DFT results

- orthorhombic Sn3Te2Se in Pnma, orthorhombic, temperature: 900, bands: hse06, carriers: electrons, doping: 19: AMSET without the carriers' screening of phonons (r2SCAN's bands fitted to HSE06's, with spin-orbit coupling) relative contribution of polar optical phonons to electron scattering in the pure crystal at 900 K 77 %, 1/τ_POP (electrons, pure crystal, 900 K) 144.5 per ps, Seebeck coefficient calculated with AMSET at 900 K and an electron concentration of 10¹⁹ cm⁻³ -439 μV K⁻¹
- Na6LaSb3 in R-3m: AMSET without the carriers' screening of phonons (r2SCAN's bands fitted to HSE06's, with spin-orbit coupling) relative contribution of polar optical phonons to electron scattering in the pure crystal at 900 K 96 %, ratio of the maximum n-type power factor along the best axis to the worst-axis power factor at the same carrier concentration (AMSET, 900 K) 177.2, peak n-type thermoelectric power factor S²σ at 900 K along the most favorable axis, from AMSET 12.1 μW/(cm K²), electrical conductivity at an electron concentration of 10¹⁹ cm⁻³ and 900 K (AMSET) 16 S/cm, μe (n = 10¹⁹ cm⁻³, 900 K, AMSET) 6 cm2/V·s